Calculated properties

Within DFT-r2SCAN, SrZrO2S [P4mm] is found to have a V/N of 18.5 Å^3/atom.

In3Ga3AlSb7 [R3m] was studied in DFT-PBEsol, where its V/N equals 31.2 Å^3/atom.